At the TASK level, C occupying one Si site near the interface between (11$\bar{2}$0)-oriented 4H-SiC and its SiO$_2$ overlayer (layer: amorphous SiO$_2$, distance from interface 2: 0.6 Å, bonded atoms: 1 C + 3 O) (remark: one site in one model; shallow levels aren't counted; involves a charge that breaks a bond of the interface's own; its depth differs with its charge) shows a stable charge with the Fermi level at the VBM of 4H-SiC of 2 e and a stable charge with the Fermi level at the CBM of 4H-SiC of -2 e.